Computed values

cuprite (Cu₂O) by revPBE -> calculated band gap 0.40 eV; vs expt.: band gap 2.1 eV (298 K)